Simulation summary

Within PBEsol, Ti4Rh4AsP3 (P-43m) is found to have an E_onset (α = 10 μm⁻¹) of 2.021 eV, a reflectance (589 nm) of 55.19 %, an index of refraction at 589 nm of 6.643, an extinction coefficient k at 589 nm of 0.944, an index of refraction at 193 nm of 1.693 and an extinction coefficient k at 193 nm of 2.360.
Within QSGW, BiSbSi2O7 (C2) is found to have an E_onset (α = 10 μm⁻¹) of 5.987 eV, a reflectance (589 nm) of 9.410 %, an index of refraction at 589 nm of 1.885, an extinction coefficient k at 589 nm of 0.000, an index of refraction at 193 nm of 2.460 and an extinction coefficient k at 193 nm of 0.253.
InAl3As3P (Amm2) (+1.5% shear strain between [100] and [001]) was studied in HSE06, where its E_onset (α = 10 μm⁻¹) equals 3.201 eV, its reflectance (589 nm) equals 26.52 %, its index of refraction at 589 nm equals 3.124, its extinction coefficient k at 589 nm equals 0.014, its index of refraction at 193 nm equals 1.933 and its extinction coefficient k at 193 nm equals 2.824.
Within evGW0@PBEsol, epsilon-bismuth oxide (+1% uniaxial strain along [100]) is found to have an E_onset (α = 10 μm⁻¹) of 4.064 eV, a reflectance (589 nm) of 15.90 %, an index of refraction at 589 nm of 2.326, an extinction coefficient k at 589 nm of 0.000, an index of refraction at 193 nm of 2.400 and an extinction coefficient k at 193 nm of 1.593. When unstrained Bi2O3 (monoclinic, P21/c) is measured, the refractive index is 2.45 (at 589 nm, only one index listed).
ordered GeTe0.5S1.5 (C2) (+1% uniaxial strain along [010], other dimensions held) was studied in HSE06, where its E_onset (α = 10 μm⁻¹) equals 3.197 eV, its reflectance (589 nm) equals 19.55 %, its index of refraction at 589 nm equals 2.585, its extinction coefficient k at 589 nm equals 0.000, its index of refraction at 193 nm equals 2.038 and its extinction coefficient k at 193 nm equals 1.733.
hafnium triselenide (P2_1/m) (-3% biaxial strain in the (001) plane) was studied in TASK, where its E_onset (α = 10 μm⁻¹) equals 1.828 eV, its reflectance (589 nm) equals 33.75 %, its index of refraction at 589 nm equals 3.522, its extinction coefficient k at 589 nm equals 0.903, its index of refraction at 193 nm equals 2.215 and its extinction coefficient k at 193 nm equals 1.607.
TlSbF8 (Amm2) was studied in DSH, where its E_onset (α = 10 μm⁻¹) equals 7.180 eV, its reflectance (589 nm) equals 3.530 %, its index of refraction at 589 nm equals 1.463, its extinction coefficient k at 589 nm equals 0.000, its index of refraction at 193 nm equals 1.640 and its extinction coefficient k at 193 nm equals 0.031.
silane (C2/c) (at 8 GPa) was studied in PBEsol+D3(BJ), where its E_onset (α = 10 μm⁻¹) equals 4.599 eV, its reflectance (589 nm) equals 16.56 %, its index of refraction at 589 nm equals 2.372, its extinction coefficient k at 589 nm equals 0.000, its index of refraction at 193 nm equals 3.354 and its extinction coefficient k at 193 nm equals 1.998.
Within TASK, SrCa2WN4 (Pmn2_1) is found to have an E_onset (α = 10 μm⁻¹) of 4.420 eV, a reflectance (589 nm) of 13.80 %, an index of refraction at 589 nm of 2.182, an extinction coefficient k at 589 nm of 0.000, an index of refraction at 193 nm of 2.066 and an extinction coefficient k at 193 nm of 0.957.
BaSb2Nb2O9 (I4/mmm) was studied in r²SCAN+D3(BJ), where its E_onset (α = 10 μm⁻¹) equals 3.444 eV, its reflectance (589 nm) equals 21.19 %, its index of refraction at 589 nm equals 2.706, its extinction coefficient k at 589 nm equals 0.001, its index of refraction at 193 nm equals 1.808 and its extinction coefficient k at 193 nm equals 1.885.
Within LAK, zinc oxide (P3m1) is found to have an E_onset (α = 10 μm⁻¹) of 3.267 eV, a reflectance (589 nm) of 12.14 %, an index of refraction at 589 nm of 2.018, an extinction coefficient k at 589 nm of 0.282, an index of refraction at 193 nm of 1.951 and an extinction coefficient k at 193 nm of 0.359. In the lab, ZnO (zincite, P63mc) shows a refractive index of 2.013 (at 589 nm).
BaLa2Nb2O9 (I4/mmm) was studied in TASK, where its E_onset (α = 10 μm⁻¹) equals 3.964 eV, its reflectance (589 nm) equals 14.01 %, its index of refraction at 589 nm equals 2.196, its extinction coefficient k at 589 nm equals 0.000, its index of refraction at 193 nm equals 2.128 and its extinction coefficient k at 193 nm equals 1.230.
Within B3PW91, PbZn7S7Se (P3m1) is found to have an E_onset (α = 10 μm⁻¹) of 3.412 eV, a reflectance (589 nm) of 19.76 %, an index of refraction at 589 nm of 2.600, an extinction coefficient k at 589 nm of 0.021, an index of refraction at 193 nm of 2.709 and an extinction coefficient k at 193 nm of 1.249.
Within PBEsol, Pb2Sn2S3Te (Cm) is found to have an E_onset (α = 10 μm⁻¹) of 0.870 eV, a reflectance (589 nm) of 59.24 %, an index of refraction at 589 nm of 5.253, an extinction coefficient k at 589 nm of 3.529, an index of refraction at 193 nm of 1.110 and an extinction coefficient k at 193 nm of 1.735.
Within DD-PBE0, ordered In0.5Al0.5Cl3 (C2) (+1% uniaxial strain along [100]) is found to have an E_onset (α = 10 μm⁻¹) of 6.878 eV, a reflectance (589 nm) of 7.253 %, an index of refraction at 589 nm of 1.737, an extinction coefficient k at 589 nm of 0.000, an index of refraction at 193 nm of 2.038 and an extinction coefficient k at 193 nm of 0.000.
H4GeNCl3 (R3) was studied in r²SCAN+D3(BJ), where its E_onset (α = 10 μm⁻¹) equals 3.179 eV, its reflectance (589 nm) equals 11.15 %, its index of refraction at 589 nm equals 2.002, its extinction coefficient k at 589 nm equals 0.000, its index of refraction at 193 nm equals 1.917 and its extinction coefficient k at 193 nm equals 0.583.